Within HISS, a •As≡Ga2Al dangling bond with an added Cl, near the Al$_{2}$O$_{3}$/GaAs(001) interface with As termination (1.0 Å into GaAs from its As-terminated (001) underside, which forms interface 2 with Al$_{2}$O$_{3}$) (remark: one site in one model; shallow levels aren't counted; a lower structure may be missing; the passivant also bonds to other atoms) is found to have a charge state with the lowest formation energy at every Fermi level in the GaAs gap of 0.00 e.